DFT results

compound, symmetry, functional, remark, enthalpy of formation [eV/atom]
Hg5PbSeTe5, P3m1, LDA, doubtful: it includes the strain energy of another functional's geometry, -0.09
AgSb2Au, Cmmm, PBE, -, 0.24
Ag2Cu2SeTe, P4mm, WC, -, -0.01
Si7C3Ge4, R3m, revTPSS, doubtful: it includes the strain energy of another functional's geometry, 0.27